Formula & Symmetry & Case & Theory & Result \\
\hline
Hg₃ZnSTe₃ & R3m & biaxial ε∥ = -1.2%, (112̄0) plane & Stillinger-Weber (force field) & lowest optical-branch frequency at the BZ center (negative for an imaginary mode) 49.26 cm-1 \\
W2InSi3 & P4mm & - & PET-OMat-S (machine-learned potential) & lowest optical-branch frequency at the BZ center (negative for an imaginary mode) 102.4 cm-1 \\
antiperovskite Sr₃PbO & - & biaxial ε∥ = -2%, (110) plane & vdW-DF2 & lowest optical-branch frequency at the BZ center (negative for an imaginary mode) 58.72 cm-1 \\
HgZn₃Se₂Te₂ & P3m1 & [112̄0] axis strained by +3%, remaining dimensions unchanged & N12 & lowest optical-branch frequency at the BZ center (negative for an imaginary mode) 24.47 cm-1 \\
Ti₄Ag₃Hg & I4/mmm & - & DFT-PBEsol & lowest optical-branch frequency at the BZ center (negative for an imaginary mode) 84.46 cm-1 \\
Be3Cd2Zn2Te7 & R3m & - & DFT-r2SCAN & lowest optical-branch frequency at the BZ center (negative for an imaginary mode) 22.48 cm-1; orientation-averaged phonon thermal conductivity at 300 K 7.009 W/(m K); κph(300 K) perpendicular to the c axis 8.209 W/(m K); c-axis κ_lat at 300 K 4.608 W/(m K); isotopically pure lattice thermal conductivity κ_pure at 300 K, averaged over x, y and z 7.365 W/(m K) \\
Rb₂Ga₂SiGe & P6̄m2 & biaxial ε∥ = +1%, (0001) plane & DFT (LDA) & lowest optical-branch frequency at the BZ center (negative for an imaginary mode) 44.23 cm-1 \\
CuGePS & R3m & - & DFT-r2SCAN & lowest optical-branch frequency at the BZ center (negative for an imaginary mode) 76.46 cm-1 \\
Y6P3TeS2 & C2/m & +1.12% shear strain between [100] and [010] & DFT-PBEsol & lowest optical-branch frequency at the BZ center (negative for an imaginary mode) 93.65 cm-1 \\
CuPdAg₄ & C2/m & - & PET-MAD-S 1.6 (machine-learned potential) & lowest optical-branch frequency at the BZ center (negative for an imaginary mode) 80.38 cm-1 \\
WS & I4₁md & constrained to the NbS lattice & DFT-PBEsol & lowest optical-branch frequency at the BZ center (negative for an imaginary mode) -26.81 cm-1 \\
MgAg₂SnSe₄ & P4̄2m & +1.5% [001] uniaxial strain & DFT-r2SCAN & lowest optical-branch frequency at the BZ center (negative for an imaginary mode) 15.41 cm-1 \\